Crystal & Symmetry & Case & Theory & Remark & E$_{surf}$ [J/m^2] & expt. \\
\hline
NiPdSi & P$\bar{6}$2m, hexagonal & (10$\bar{1}$0) face, film thickness 5.3 Å & GGA-PBEsol & doubtful: it includes the strain energy of another functional's geometry & 2.2 & - \\
NaCl-type SbSc & - & (001) face, film thickness 14.7 Å & GGA-PBE & - & 0.5 & - \\
CoMnNiPt & Pmm2, orthorhombic & (110) face, film thickness 8.5 Å & SevenNet-l3i5 (machine-learned potential) & - & 1.7 & - \\
TaCu & R-3m & (11-20) surface, 8.3 Å film & ADP (force field) & - & 2.2 & - \\
AsIn$_3$Sb$_2$ & Imm2, orthorhombic & (010) face, film thickness 13.5 Å & rSCAN & doubtful: it includes the strain energy of another functional's geometry & 0.4 & - \\
ordered Cd$_{0.5}$Hg$_{0.5}$S$_{0.5}$Se$_{0.5}$ & P3m1, trigonal & (11$\bar{2}$0) face, film thickness 4.2 Å & DFT-LDA & - & 0.3 & - \\
CGeSi$_4$ & Cm, monoclinic & (010) face, film thickness 7.1 Å & GGA-PBEsol & - & 1.3 & - \\
theta-Al2O3 & C2/m & (001) surface, 22.0 Å film & rigid-ion Morse (force field) & - & 2.5 & Al2O3 (phase not stated): mean surface energy 0.905 J/m² (polycrystal) \\
AlN$_2$Ti & P3m1, trigonal & (11$\bar{2}$0) face, film thickness 9.5 Å & PET-OMat-S (machine-learned potential) & - & 1.6 & - \\
Ge$_4$NbTi & F222, orthorhombic & (110) face, film thickness 4.3 Å & r²SCAN & doubtful: it includes the strain energy of another functional's geometry & 1.3 & - \\
Nb$_2$W & Fmmm, orthorhombic & (001) face, film thickness 6.9 Å & PET-MAD-S 1.6 (machine-learned potential) & - & 2.2 & - \\
perovskite GeMgO$_3$ & - & (001) face, film thickness 7.4 Å & r²SCAN & - & 1.5 & - \\